Simulation summary

La2Se3 [P21/m] | QSGW | median optical transition energy E_med 5.809 eV
cubic PdTi₃ [Pm3̄n, cubic] | optB86b-vdW | electronic DOS in a window of about ±0.4 eV centered on the Fermi energy 1.372 states/eV per atom
cubic AlNbO₄ (aluminium niobate) [Fd3̄m, cubic] | PET-MAD-S 1.6 (machine-learned potential) | volume 12 A^3/atom
tetragonal Co₄MnSn₂Ti [P4/mmm, tetragonal], (1+1) SL | r2SCAN meta-GGA | electronic DOS in a window of about ±0.4 eV centered on the Fermi energy 0.375 states/eV per atom | electron spin polarization in an energy window around E_F 51.02 % | polycrystalline shear modulus in the Voigt-Reuss-Hill approximation 91.51 GPa | VRH-averaged elastic modulus E 233.2 GPa | highest spin magnetic moment among all atomic sites 3.606 μB | ν_VRH 0.274
Cd2SeS [P3m1], 1 + 1 superlattice | r2SCAN meta-GGA | polycrystalline shear modulus in the Voigt-Reuss-Hill approximation 15.69 GPa | VRH-averaged elastic modulus E 43.05 GPa | ν_VRH 0.372 | polycrystalline P-wave velocity 3.872 km/s | v_t (polycrystal) 1.748 km/s | θ_D^el 195.2 K
ceria (cerium dioxide) [Fm3̄m, cubic] | r2SCAN+D3(BJ)-ATM | formation enthalpy -3.7 eV per atom [lab value: formation enthalpy = -1000 kJ/mol (298 K)]
rhombohedral Ag₃Cu₃In₂ [R3̄m, rhombohedral], (1+1) SL | SG4 | volume 16 A^3/atom
monoclinic Ba₂FHI₂ [P2₁/m, monoclinic], (2+2) SL | r2SCAN meta-GGA | volumetric mass density 5.203 g cm⁻³ | ⟨d_NN⟩ 2.986 angstrom | lattice constant a 7.896 angstrom | b-axis length 4.706 angstrom | lattice constant c 9.422 angstrom | conventional unit-cell parameter β 90.03 deg
tetragonal Co₂Mn₄SiSn [P4̄m2, tetragonal], (2+2) SL | PBEsol+DMFT | computed bandgap 0.0 eV
orthorhombic CdLa₂Si₂Zn [Imm2, orthorhombic], (1+1) SL | r2SCAN meta-GGA | volumetric mass density 5.951 g cm⁻³ | ⟨d_NN⟩ 2.736 angstrom | lattice constant a 4.287 angstrom | b-axis length 4.414 angstrom | lattice constant c 15.09 angstrom | average distance from Zn to its 3 nearest neighbors 2.438 angstrom
VFe2Pt2 [C2/m] | DFT (PBEsol) (remark: doubtful) | volume 13 A^3/atom
monoclinic C₃Nb₂Ti₂ [C2/m, monoclinic] | r2SCAN meta-GGA | electronic DOS in a window of about ±0.4 eV centered on the Fermi energy 0.378 states/eV per atom
rhombohedral Ca₂Co₃Pb [R3̄m, rhombohedral] | DFT (PBEsol) | electronic DOS in a window of about ±0.4 eV centered on the Fermi energy 1.130 states/eV per atom | electron spin polarization in an energy window around E_F -53.80 % | highest spin magnetic moment among all atomic sites 1.261 μB
orthorhombic AsGe₂P [Aem2, orthorhombic], (4+4) SL | SOGGA | formation enthalpy 0.0 eV per atom
monoclinic Cu₂GeP₂SiZr₂ [P2₁/m, monoclinic], (2+2) SL | r2SCAN meta-GGA | average distance from Si to its 8 nearest neighbors 2.676 angstrom | average distance from Ge to its 8 nearest neighbors 2.714 angstrom
hexagonal Co₃Ni₄Ru₃Y₂ [P6/mmm, hexagonal], (1+1) SL | r2SCAN meta-GGA | net spin moment 0.5 Bohr magnetons per atom
orthorhombic PdPtY₆Zn₄ [Pmmm, orthorhombic], (1+1) SL | v2-sregTM | electronic DOS in a window of about ±0.4 eV centered on the Fermi energy 0.682 states/eV per atom
Ir3PtCo2 [P3m1] | HSE06 hybrid DFT (remark: doubtful: it includes the strain energy of another functional's geometry) | formation enthalpy 0.0 eV per atom
tetragonal CdN₂Si [I4̄2d, tetragonal] | RS-DDH | computed bandgap 3.2 eV
Y3PSbAs [P4/mmm], 1 + 1 superlattice | HSE06 hybrid DFT (remark: doubtful: the k-mesh, or the interpolation on it, may be too coarse) | electronic DOS in a window of about ±0.4 eV centered on the Fermi energy 0.069 states/eV per atom
monoclinic Al₂PSbSi₂ [Pm, monoclinic], (1+1) SL | r2SCAN meta-GGA | electron effective mass m* 0.29 mₑ
cubic AlInRh₂ [Fm3̄m, cubic], (1+1) SL | HSE06 hybrid DFT | computed bandgap 0.0 eV
hexagonal Ti₃Al (trititanium aluminide) [P6₃/mmc, hexagonal] | BEEF-vdW (remark: doubtful: it includes the strain energy of another functional's geometry) | formation enthalpy -0.3 eV per atom [lab value: formation enthalpy = -101.2 kJ/mol (from fcc Al and alpha-Ti)]
D019 SnTi₃ | r2SCAN meta-GGA | volume 18 A^3/atom
tetragonal O₄SiSn [I4₁/a, tetragonal] | HSE06+BSE | reflectivity at 589 nm 11.86 % | n(589 nm) 2.050
rhombohedral K₂NbO₆Ta [R3m, rhombohedral], (1+1) SL | HSE06 hybrid DFT (remark: doubtful: two programs disagree under PBEsol) | computed bandgap 3.6 eV [lab value: KTa0.5Nb0.5O3 (alloy): band gap = 3.6 eV]
tetragonal AlPt₂ [I4/mmm, tetragonal] | vdW-DF-cx | volume 15 A^3/atom
tetragonal LiMg₂Y [P4/mmm, tetragonal], (3+3) SL | MACE-MPA-0 (machine-learned potential) | formation enthalpy -0.1 eV per atom
tetragonal CoNi₃S₂Se₂ [P4̄2m, tetragonal], (2+2) SL | PET-OMat-S (machine-learned potential) | B_0 38 GPa
tetragonal GeTiZr [P4/nmm, tetragonal] | PET-OMAD-S (machine-learned potential) | volume 18 A^3/atom
hexagonal CaFeNi₃Ru [P6/mmm, hexagonal], (2+2) SL | r2SCAN meta-GGA | volumetric mass density 7.053 g cm⁻³ | ⟨d_NN⟩ 2.522 angstrom | lattice constant a 5.070 angstrom | lattice constant c 15.78 angstrom | average distance from Fe to its 6 nearest neighbors 2.404 angstrom | average distance from Ru to its 6 nearest neighbors 2.509 angstrom
monoclinic As₂Ba₂CuLi [C2/m, monoclinic], (1+1) SL | DFT-LDA (remark: doubtful: it includes the strain energy of another functional's geometry) | formation enthalpy -0.8 eV per atom